Formula, Symmetry, Case, Method, Remark, Result
Si(110):H (1 H per top Si), -, "etch step Br2(g) → Br (held as an anion, near the surface but with no covalent bond to it) + Br (on the site's own Si and its neighbour Si), with the surface's Si-Si (the named bond) parted (the first reaction of Br2 near the Si-Si chain bond of (*Si)(*SiH)SiBr2; once the site has reacted with 1 HBr), cell area 1.25 nm²", RPBE//r²SCAN+rVV10, r2SCAN+rVV10 missed its lab check on barriers; another bond may react more easily, "reaction barrier measured from the adsorbed initial state 0.72 eV; E_TS (relative to separated reactants) 0.78 eV; E_a (reverse) -0.02 eV; effective activation energy E_a,eff (greatest rise from any state to any later state) 0.80 eV"
a-InZnO (In:Zn = 1:3), -, "Zn atom (bonded to 3 O and 1 H; to 4 O without the defect; 1.90 Å from the defect) at an O vacancy holding one H (charge +1; as H on metal; the missing O was bonded to 4 Zn; nearest metals Zn at 1.9 Å, Zn at 2.0 Å, Zn at 2.0 Å, Zn at 3.0 Å and Zn at 3.5 Å)", r2SCAN meta-GGA, "not checked against measurements; a learned potential made the glass; without the cell's charged background, about 0.2 eV higher per unit of positive charge; with the core hole its sign may differ", initial-state zinc 1s core-electron binding energy minus its mean value in the film without defects 0.76 eV; initial-state ΔBE(Zn 1s) vs. the same atom without the defect 0.78 eV
product complex of the gas-phase ligand exchange Rh(hfac)(CO)2 + SiH2I2 → RhI(CO)2 + SiH2IOC(CF3)(CHC(CF3)(O)), -, singlet; hfac: hexafluoroacetylacetonate, PBE0-D3(BJ)//ωB97X-D3(BJ), not checked against measurements, enthalpy change from the free reactants at 298 K -47.0 kJ mol⁻¹
amorphous In-Ga oxide (In:Ga = 1:1), -, "O atom (bonded to 3 In and 1 Ga; 2.71 Å from the defect) at interstitial H (charge +1; as a hydroxyl; nearest metals Ga at 2.3 Å, Ga at 2.5 Å, In at 2.7 Å, In at 2.8 Å and Ga at 3.3 Å)", r2SCAN meta-GGA, "not checked against measurements; a learned potential made the glass; includes a lasting rearrangement of the glass; without the cell's charged background, about 0.2 eV higher per unit of positive charge; with the core hole its sign may differ", initial-state oxygen 1s core-electron binding energy minus its mean value in the film without defects 0.82 eV; initial-state ΔBE(O 1s) vs. the same atom without the defect 0.07 eV
O_i at the SiO2/Al0.25Ga0.75N interface for both polarities of Al0.25Ga0.75N, -, "0.5 Å into the amorphous SiO2 from interface 2, the N face, (000-1), of Al0.25Ga0.75N against SiO2, bonded to 1 Ga + 1 Si at charge +2, bonded to 1 Ga + 1 Si at charge -2", HSE06 hybrid DFT, one site in one model; a metastable level; the defect moves or rebonds away from this site; its depth differs with its charge; this method missed its lab check; includes rebonding, configuration-coordinate difference ΔQ between the 0 and -1 charge states 13.6 amu^½ Å
vapor-phase oxidative addition (OA) step IrCl3 + N2H4 → Ir(NH2)2Cl3, -, -, CCSD(T)//ωB97X-D3(BJ), the same calculation in ωB97M-V missed its lab check on transition metals' reaction enthalpies; strong spin-orbit coupling is left out, H(products) − H(reactants) at 298 K -306.8 kJ mol⁻¹
hafnium boride HfB2, "P6/mmm, #191", "molybdenum on the hafnium site, chemical-potential range limited by precipitation of the pure elements or by vacancies forming spontaneously, without other compounds as competing phases", r2SCAN meta-GGA, not checked against measurements; may not be converged with the cell's size, heat of solution of bulk molybdenum at the Hf-rich limit 2.56 eV; heat of solution of bulk molybdenum at the B-rich limit -0.65 eV
subsurface interstitial N in stepped Rh(211), -, "most favorable subsurface site in the 2.15–4.3 Å depth range for the most weakly adsorbed atom at a coverage of 5.6 N atoms per nm² (4 per supercell), the rest left on the surface", rev-vdW-DF2, "this method missed its lab check on pure metals; reference state: metastable, as a structure with two adatoms bonded lies lower", energy relative to adsorbed N 1.64 eV